First-principles data

| Crystal | Symmetry | Theory | Remark | Result |
|---|---|---|---|---|
| CaNi4Cu | P-6m2 | DFT (r2SCAN) | - | G-modulus 67.3 GPa; elastic modulus 173 GPa; negative ratio of transverse to axial strain 0.28; mass density 6.90 g cm⁻³; B 133 GPa; elastic anisotropy (universal index) 0.09 |
| Y2CeS5 | #63 | r2SCAN+rVV10 | - | energy separation between the two highest valence bands 0.30 eV |
| NiNa2IO6 | #12 | DFT (r2SCAN) | - | volume 11 Å³/atom |
| MnPbCl5 | #15 | hybrid DFT (HSE06) | - | calculated energy band gap 2.0 eV |
| Zn5Ba2Ge3 | #72 | DFT (r2SCAN) | - | electron occupation of the 4p subshell per germanium atom 4.0; DOS-weighted average of E − E_F over occupied Ge 4p states -2.48 eV |
| TmDy3Tl4S8 | #166 | r2SCAN+rVV10 | 4f levels left out | calculated energy band gap 1.6 eV |
| HoCu4Ag | F-43m | DFT (r2SCAN) | - | unscreened intraband plasma energy 3.72 eV; lowest-energy plasmon 10.24 eV; negative of the ratio of the real to the imaginary part of the permittivity at 633 nm 0.08; percentage of solar radiation absorbed by an opaque slab 36 %; visible light transmittance of a 10 nm film 24 %; mean imaginary dielectric constant ε₂ due to interband transitions at wavelengths of 800 to 2500 nm 37 |
| Na2TeI6 | R-3 | r2SCAN+rVV10 | - | energy separation between the two highest valence bands 0.07 eV |
| BiLa3Pb4O14 | #5 | DFT (r2SCAN) | - | mean Bader basin volume V_Bader of Pb 14.3 Å³; mean Bader basin volume V_Bader of La 18.6 Å³; mean Bader basin volume V_Bader of Bi 18.7 Å³; mean Bader basin volume V_Bader of O 14.4 Å³ |
| K2H2P2O6·2H2O | #14 | DFT (r2SCAN) | - | calculated direct band gap deformation potential ∂E_g,dir/∂ln V -4.69 eV; B 28.7 GPa |
| Tl2ZrSi3O9 | P63/m | DFT (r2SCAN) | - | silicon electric field gradient (V_zz) 3.10 ×10²¹ V/m²; Si-site field-gradient asymmetry parameter 0.84 |
| Pt2TiSi | Cmcm | hybrid DFT (HSE06) | - | calculated energy band gap 0.0 eV |
| Pt5CrSb | #123 | DFT (r2SCAN) | - | mean Bader basin volume V_Bader of Cr 9.6 Å³; mean Bader basin volume V_Bader of Pt 18.2 Å³; mean Bader basin volume V_Bader of Sb 16.9 Å³ |
| Na2Mg5P4O16 | #2 | r2SCAN shifted to the HSE06 gap | - | direct absorption onset at α = 1 μm⁻¹ 8.05 eV; calculated absorption threshold measured from the band-gap energy 1.03 eV; direct absorption onset at α = 10 μm⁻¹ 8.82 eV; optical absorption coefficient for vertical transitions at a wavelength of 589 nm 0.00 per μm; maximum theoretical PV efficiency for a 0.5-micrometer-thick absorber (direct absorption only) 0.0 % |
| Hf3CoPd2Zn3 | P-62m | DFT (r2SCAN) | - | ρλ along the worst axis 51.0 ×10⁻¹⁶ Ω m² |
| Sn4Au3NiLa2 | #115 | DFT (r2SCAN) | - | plasma frequency 4.34 eV; Fermi-surface rms average of v_F 6.09 ×10⁵ m/s; ρλ 17.1 ×10⁻¹⁶ Ω m²; lowest plasma frequency ω_p 3.25 eV; ω_p,max 4.79 eV; resistivity–mean free path product along the best axis 13.9 ×10⁻¹⁶ Ω m² |